Computed values

We ran r2SCAN+rVV10 on BaCsBr3 (R3c, No. 161) and found that its V/N is 45.4 Å3/atom.
We ran DFT-r2SCAN on InCd2CuSe4 (I-42m, No. 121) and found that its V/N is 26.6 Å3/atom.
We ran DFT-r2SCAN on Pd7Ca (Fm-3m, No. 225) and found that its V/N is 15.8 Å3/atom.
When Ba3CaTa2O9 (P-3m1) is calculated with DFT-r2SCAN, the V/N is 14.7 Å3/atom.